crystal	system	functional	remark	result
an O vacancy near the interface of Si4O5N2 on Si(001)	1.9 Å into the amorphous Si4O5N2 from interface 1, total charge 0, reaction: among the atoms of Si-Si + H2O, a step that breaks Si-Si and O-H and forms Si-H and Si-H	HISS	one path at one site in one model; a more direct path may be much lower; not checked against measurements	forward activation energy 1.11 eV; E_a,rev 0.86 eV
an S vacancy near the interface of amorphous HfO2 on monolayer MoS2	1.5 Å into the monolayer MoS2 from interface 1, total charge 0, reaction: the S vacancy + H2 → 2 H on its cations	HISS	one path at one site in one model; a lower spin state wasn't relaxed; not checked against measurements	forward activation energy 0.14 eV; E_a,rev 0.83 eV; energy of reaction (final minus initial state) -0.69 eV
regular Al-O bond near the interface of Al2O3 on Ga-terminated GaAs(001)	1.2 Å into the amorphous Al2O3 from interface 1, the upper cation-terminated (001) face of GaAs against Al2O3, total charge 0, reaction: Al-O + H2O → Al-OH + H-O	HSE06	one path at one site in one model; not checked against measurements	forward activation energy 0.99 eV; E_a,rev 0.10 eV; energy of reaction (final minus initial state) 0.89 eV
N dangling bond (backed by two Si) near the interface of Si3N4 on Si(001)	0.4 Å into the Si from interface 1, total charge 0, reaction: N• + H2 → N-H + H	HISS	one path at one site in one model; the released atom ends up bonded, not free; the reactants have a lower arrangement; not checked against measurements	forward activation energy 0.37 eV
near-interface Ga dangling bond backed by three N, Si3N4 on the polar faces of Al0.25Ga0.75N	0.6 Å into the Al0.25Ga0.75N from interface 1, the metal face, (0001), of Al0.25Ga0.75N against Si3N4, total charge +1, reaction: Ga-H + H on an anion → bare Ga + H2	HISS	one path at one site in one model; not checked against measurements	forward activation energy 1.45 eV; E_a,rev 0.50 eV; energy of reaction (final minus initial state) 0.96 eV
regular Si-N bond near the interface of Si3N4 on the polar faces of GaN	1.1 Å into the amorphous Si3N4 from interface 2, the N face, (000-1), of GaN against Si3N4, total charge 0, reaction: Si-N + H2 → Si-H + H-N	HISS	one path at one site in one model; the bonds that change differ from those named; not checked against measurements	forward activation energy 2.35 eV; E_a,rev 2.49 eV; energy of reaction (final minus initial state) -0.14 eV
•Si≡O_3 centre near the Si(001)/SiO2 interface (model 2)	2.6 Å into the amorphous SiO2 from interface 1, total charge +1, reaction: Si-H + H on an anion → bare Si + H2	HSE06	one path at one site in one model; the reactants have a lower arrangement; this method missed its lab check	forward activation energy 1.11 eV; energy of reaction (final minus initial state) 0.80 eV
host-network oxygen near the interface of a-InGa3Zn2O8 covered by a-HfO2	2.0 Å into the amorphous HfO2 from interface 2, total charge +1, reaction: O-H → H on another O, sought towards the channel's middle	HSE06	one path at one site in one model; not checked against measurements	forward activation energy 1.02 eV; E_a,rev 0.53 eV; energy of reaction (final minus initial state) 0.49 eV
host-network oxygen near the interface of a-InGaZnO4 covered by a-HfO2	5.7 Å into the amorphous HfO2 from interface 1, total charge +1, reaction: O-H → H on another O, sought towards the channel's middle	HSE06	one path at one site in one model; an end point may not be fully relaxed; not checked against measurements	forward activation energy 0.61 eV
O vacancy near the amorphous SiO2/amorphous InGaZnO4 interface	1.3 Å into the amorphous SiO2 from interface 2, total charge +1, reaction: among the atoms of Si-H-Si, a step that breaks In-O, Zn-O, Zn-O, O-Si and Si-H and forms In-O, Zn-O, Si-Si and O-H	HSE06	one path at one site in one model; a more direct path may be much lower; an end point may not be fully relaxed; more than one step, with one saddle converged; not checked against measurements	forward activation energy 3.29 eV
regular In-O bonding site near the all-amorphous interface of Al2O3 on InGaZnO4	3.3 Å into the amorphous InGaZnO4 from interface 2, total charge 0, reaction: In-O + H2 → In-H + H-O	r2SCAN+rVV10	one path at one site in one model; may include a change elsewhere in the stack; not checked against measurements	forward activation energy 1.00 eV
a C dangling bond (backed by three Si) near the interface of SiO2 on the polar faces of 4H-SiC	0.8 Å into the 4H-SiC from interface 2, the C face, (000-1), of 4H-SiC against SiO2, total charge -1, reaction: C-H + H in a bond of the channel → bare C + H2	HISS	one path at one site in one model; the same calculation in HSE06 missed its lab check	forward activation energy 1.22 eV; E_a,rev 1.08 eV; energy of reaction (final minus initial state) 0.14 eV
host-network oxygen near the interface of a-In3GaZn2O8 covered by a-Al2O3	1.4 Å into the amorphous Al2O3 from interface 2, total charge +1, reaction: O-H → H on another O, sought towards the channel's middle	HISS	one path at one site in one model; not checked against measurements	forward activation energy 0.75 eV; E_a,rev 2.23 eV; energy of reaction (final minus initial state) -1.49 eV
O vacancy near the interface of a SiO2 layer on the polar faces of GaN	0.7 Å into the amorphous SiO2 from interface 1, the Ga face, (0001), of GaN against SiO2, total charge 0, reaction: the O vacancy + H2 → 2 H on its cations	RPBE	one path at one site in one model; not checked against measurements	forward activation energy 0.34 eV; E_a,rev 1.46 eV; energy of reaction (final minus initial state) -1.12 eV
Ge dangling bond with mixed back-bonding (two Si, one Ge) near SiO2-covered relaxed Si0.5Ge0.5(001)	1.4 Å into the Si0.5Ge0.5 from interface 1, total charge 0, reaction: Ge• + H2 → Ge-H + H	HSE06	one path at one site in one model; the released atom ends up bonded, not free; an end point may not be fully relaxed; this method missed its lab check	forward activation energy 1.36 eV; E_a,rev 0.95 eV; energy of reaction (final minus initial state) 0.42 eV
Ge_2O≡Ge dangling bond near the Ge(001)/Al2O3 interface	0.9 Å into the Ge from interface 1, the upper (001) face of Ge against Al2O3, total charge +1, reaction: Ge-H + H in a bond of the channel → bare Ge + H2	HISS	one path at one site in one model; the bonds that change differ from those named; not checked against measurements	forward activation energy 1.07 eV
a Si dangling bond (backed by two Si and one O) near the interface of HfO2/SiO2 on Si(001) (model 2)	0.5 Å into the Si from interface 1, the upper (001) face of Si against SiO2, total charge +1, reaction: Si-H + H in a bond of the channel → bare Si + H2	HISS	one path at one site in one model; the same calculation in HSE06 missed its lab check	forward activation energy 1.34 eV; E_a,rev 0.82 eV; energy of reaction (final minus initial state) 0.52 eV
Ge3≡Ge• dangling bond near the GeO2/Ge(001) interface	1.5 Å into the Ge from interface 2, total charge +1, reaction: Ge-H → bare Ge + H in a nearby bond	HISS	one path at one site in one model; more than one step, with one saddle converged; a carrier stays in the bands, so the reacting atoms have another charge; not checked against measurements	forward activation energy 2.03 eV
V_O near the m-HfO2(001)/a-SiO2 interface	0.5 Å into the monoclinic HfO2 from interface 2, total charge +1, reaction: H in the O vacancy → the vacancy + H on a nearby anion	r2SCAN	one path at one site in one model; not checked against measurements	forward activation energy 2.51 eV; E_a,rev 0.35 eV; energy of reaction (final minus initial state) 2.16 eV
regular In-O bonding site near the all-amorphous interface of HfO2 on InGaZn4O7	0.7 Å into the amorphous InGaZn4O7 from interface 2, total charge 0, reaction: In-O + H2 → In-H + H-O	r2SCAN	one path at one site in one model; not checked against measurements	forward activation energy 1.45 eV; E_a,rev 1.31 eV; energy of reaction (final minus initial state) 0.14 eV
Si dangling bond back-bonded to three O atoms near the interface of SiO2 on Si0.75Ge0.25(001) strained to Si	3.6 Å into the amorphous SiO2 from interface 2, total charge 0, reaction: Si-H → bare Si + H on a nearby anion	HISS	one path at one site in one model; the same calculation in HSE06 missed its lab check	forward activation energy 4.07 eV; E_a,rev 1.38 eV; energy of reaction (final minus initial state) 2.69 eV
V_O near the Al2O3/In0.5Ga0.5As(001) interface (As-terminated In0.5Ga0.5As)	5.2 Å into the amorphous Al2O3 from interface 1, the upper As-terminated (001) face of In0.5Ga0.5As against Al2O3, total charge +1, reaction: H in the O vacancy → the vacancy + H on a nearby anion	HSE06	one path at one site in one model; not checked against measurements	forward activation energy 3.16 eV
an O vacancy near the interface of amorphous HfO2 on amorphous In3GaZn2O8	2.9 Å into the amorphous In3GaZn2O8 from interface 1, total charge 0, reaction: the O vacancy + H2 → 2 H on its cations	RPBE	one path at one site in one model; the reactants have a lower arrangement; not checked against measurements	forward activation energy 1.23 eV; energy of reaction (final minus initial state) 0.23 eV
Si dangling bond with two Ge back bonds and one O back bond near the interface between a HfO2/SiO2 stack and Si0.75Ge0.25(001) strained to the Si lattice constant	0.4 Å into the Si0.75Ge0.25 from interface 4, the lower (001) face of Si0.75Ge0.25 against SiO2, total charge +1, reaction: Si-H + H in a bond of the channel → bare Si + H2	HISS	one path at one site in one model; the same calculation in HSE06 missed its lab check	forward activation energy 1.40 eV; E_a,rev 0.91 eV; energy of reaction (final minus initial state) 0.48 eV